Q: What does r²SCAN give for the 13 O atoms (those within 4 Å of the defect) at interstitial H (charge -1; as H on metal; nearest metals Zn at 1.7 Å, Ga at 1.7 Å, Zn at 2.7 Å, Zn at 3.0 Å and Zn at 3.1 Å) in amorphous Ga-Zn-O with Ga:Zn = 1:2 (remark: not checked against measurements; a learned potential made the glass; usually not the lowest form at this charge; without the cell's charged background, about 0.2 eV higher per unit of positive charge)?
A: The average defect-induced change in the initial-state O 1s binding energy of the same atoms is 0.12 eV.

Q: What does r²SCAN give for the 16 O atoms (those within 4 Å of the defect) at an O vacancy with one H 2.4 Å away (charge -1; as H on metal; the missing O was bonded to 2 In, 1 Ga and 1 Zn; the metals nearest to the vacant site are In at 1.7 Å, Ga at 1.9 Å, Zn at 2.3 Å, In at 2.6 Å and Zn at 3.4 Å) in a-InGaZnO (In:Ga:Zn = 1:3:6) (remark: not checked against measurements; a learned potential made the glass; it may ionize in a larger cell; metals trap two of the electrons, and in HSE06 such forms are almost never as stable as charge +1; without the cell's charged background, about 0.2 eV higher per unit of positive charge)?
A: The average defect-induced change in the initial-state O 1s binding energy of the same atoms is -0.09 eV.

Q: What does r²SCAN give for the 11 O atoms (those within 4 Å of the defect) at interstitial H (charge -1; as H on metal; nearest metals In at 1.8 Å, In at 2.2 Å, Ga at 2.7 Å, Zn at 2.8 Å and Ga at 2.9 Å) in a-InGaZnO (In:Ga:Zn = 2:1:2) (remark: not checked against measurements; a learned potential made the glass; usually not the lowest form at this charge; without the cell's charged background, about 0.2 eV higher per unit of positive charge)?
A: The average defect-induced change in the initial-state O 1s binding energy of the same atoms is -0.21 eV.